First-principles data

chd adsorbed on Rh(111) precovered with 1.9 acac per nm² (1.57 nm² cell, acac: acetylacetonate, chd: 1,3-cyclohexadiene) was studied in optB88-vdW//rev-vdW-DF2 (remark: the same calculation in rev-vdW-DF2 missed its lab check on clean surfaces), where its adsorption energy (negative values indicate binding) equals -1.97 eV.